## unsupported (110) slab of rutile TiO₂ (space group P42/mnm) containing 4 cation layers, double-sided adsorption, 2 HCl per side per (2×1) cell of 38 Å²
r2SCAN+rVV10 results
remark: not checked against measurements
mean bond distance from surface O to its 3 nearest-neighbor cations: 1.96 Å
average net atomic charge (Bader) of surface oxygen with 3 cation neighbors: -1.18 e
average bond length d_avg between surface H₂O and its 1 coordinating cation: 2.08 Å
⟨q_Bader⟩ of μ_1-H₂O at the surface: 0.03 e